Computed values

Crystal, System, Theory, Computed VBM–CBM gap [eV]
SnGeBi4Te8, "nanosheet, +1.5% in-plane uniaxial strain perpendicular to the shortest lattice vector", HSE06@PBE, 0.94